Tl3Np2ZrS6 in C2/m, No. 12; r2SCAN+rVV10; volume 25.5 Å³/atom
Sr3GeO5 in P4/ncc; DFT-r2SCAN; hole mass (in the ab plane) 2.0 m_e; hole mass (along c) 8.3 m_e